Computed values

intermetallic Ti₂CuIn (P4/mmm) by HSE06 hybrid DFT (remark: doubtful: it includes the strain energy of another functional's geometry) => E_form -0.17 eV per atom
B2PAs (P-4m2) by DFT (PBEsol) => theoretical smallest direct gap 1.234 eV
beryllium mercury zinc selenide (BeHg₂Zn₂Se₅) (I4̄m2), +1.2% uniaxial strain along [100] by DFT (PBEsol) => cell volume per atom 23.6 Å³ per atom
intermetallic In₂Mg (I4/mcm) by HSE06 hybrid DFT => cell volume per atom 25.3 Å³ per atom
intermetallic LaCuAl₆ (P4/mmm) by DFT (PBEsol) (remark: without LO-TO splitting) => highest optical phonon frequency at Γ 434 cm-1
Sr2LiO2Br (R-3m) by SevenNet-l3i5 (machine-learned potential) => G_Hill 18.95 GPa, Hill Young's modulus EH 50.13 GPa, second-order elastic constant C11 80.74 GPa, second-order elastic constant C12 35.28 GPa, second-order elastic constant C13 25.47 GPa, second-order elastic constant C33 90.78 GPa
cadmium indium nitride (Cd₂InN) (R3̄m) by DFT (PBEsol) => ρλ perpendicular to the c-axis 13.61 10⁻¹⁶ Ω m², Hill-averaged Poisson ratio 0.322, longitudinal sound velocity vl (polycrystalline) 3.545 km s⁻¹, shear sound speed (polycrystalline) 1.817 km s⁻¹, Debye temperature (elastic) 230.2 K
yttrium silver sulfide (YAgS₂) (C2) by DFT (PBEsol) => cell volume per atom 21.2 Å³ per atom